Y2RuPd3Si4 in P-4m2 was studied in r2SCAN, where its compression modulus equals 151 GPa.